Simulation summary

[DD-RSH-CAM] ordered Sc0.125Al0.875N in Cm, interstitial Mo, alloy with an ordered atomic arrangement (remark: a lower state may be missing; a charge may not be stable; a further charge may be stable; this method missed its lab check): lowest stable charge = -3 e
[r²SCAN with HSE06 band edges] rhombohedral YOF in R-3m, interstitial Pd (remark: a further charge may be stable; a lower state may be missing): lowest stable charge = -2 e
[hybrid DFT (HSE06)] YAG (Y3Al5O12) in Ia-3d, Ce on Y's site (remark: a charge may not be stable; the carriers may be the host's own; not checked against measurements): lowest stable charge = -1 e
[DD-RSH-CAM] Si2CN4 in Aea2, interstitial Pt (remark: a lower state may be missing; a further charge may be stable; the carriers may be the host's own; a charge may not be stable; this method missed its lab check): lowest stable charge = -4 e
[r²SCAN with HSE06 band edges] Aurivillius-phase SrBi2Ta2O9 in Cmc2_1, interstitial Ar (remark: the carriers may be the host's own; a lower state may be missing; a further charge may be stable): lowest stable charge = 0.00 e
[r²SCAN with HSE06 band edges] tetragonal GeO2, interstitial Au (remark: a lower state may be missing): lowest stable charge = 0.00 e
[DD-RSH-CAM] Ta3N5 in Cmcm, substitutional Ir on the Ta site, 8f site, 6-fold N coordination, ⟨d⟩ = 2.09 Å: lowest stable charge = -2 e
[hybrid DFT (HSE06)] Al7BN8 in Cm, interstitial Au, alloy with an ordered atomic arrangement (remark: a lower state may be missing; the carriers may be the host's own; a charge may not be stable; this method missed its lab check): lowest stable charge = -3 e
[r²SCAN with HSE06 band edges] ordered Mg0.125Zn0.875Se in F-43m, substitutional Rh on the Zn site, ordered alloy, Wyckoff position 4b, coordinated by 4 Se at an average distance of 2.47 Å: lowest stable charge = -1 e
[hybrid DFT (HSE06)] rutile MgF2 in P42/mnm, interstitial Ru (remark: a lower state may be missing; a further charge may be stable; this method missed its lab check): lowest stable charge = -2 e
[r²SCAN with HSE06 band edges] Zn2SnO4 in P4122, interstitial N (remark: a lower state may be missing; a further charge may be stable; a charge may not be stable): lowest stable charge = -1 e
[hybrid DFT (HSE06)] MgZnSe2 in P-4m2, interstitial As, an ordered alloy (remark: a lower state may be missing; this method missed its lab check): lowest stable charge = -1 e
[DD-RSH-CAM] cubic CaF2, interstitial Pd (remark: a lower state may be missing; a further charge may be stable; this method missed its lab check): lowest stable charge = -2 e
[r²SCAN with HSE06 band edges] ordered Ga0.25Al0.75P in P-43m, interstitial As, alloy with an ordered atomic arrangement (remark: a lower state may be missing; a further charge may be stable): lowest stable charge = -1 e
[DD-RSH-CAM] ordered Ga0.75Al0.25P in P-43m, interstitial Pt, alloy with an ordered atomic arrangement (remark: a lower state may be missing; this method missed its lab check): lowest stable charge = 0.00 e
[r²SCAN+rVV10 with HSE06 band edges] monoclinic As2Se3 in P21/c, Sr on As's site, on the 4e site with 3 Se neighbours at a mean 2.42 Å (remark: a further charge may be stable; this method missed its lab check): lowest stable charge = -1 e